First-principles data

Formula & Functional & RPA relative energy of the rutile structure [meV/atom] & Absolute value of the energy difference ΔE with respect to the rutile-type polymorph in the random-phase approximation [meV/atom] \\
\hline
alpha-PbO2-type calcium chloride & the RPA on a second structure type (on r²SCAN's orbitals) & 2 & 2 \\